{"compound": "CoNi2Ga3", "space_group": "P4/mmm", "method": "GGA-PBEsol", "lowest optical phonon at the zone centre (negative if imaginary) [cm⁻¹]": 107.6}
{"compound": "aluminum orthoarsenate (AlAsO4)", "space_group": "P3121", "method": "r2SCAN+D4", "lowest optical phonon at the zone centre (negative if imaginary) [cm⁻¹]": 50.78, "mean electronic relative permittivity": 2.599, "long-wavelength refractive index (mean over directions)": 1.612, "birefringence (extraordinary less ordinary index)": 0.015, "experiment": "refractive index = 1.596 (trigonal, at 589.6 nm)"}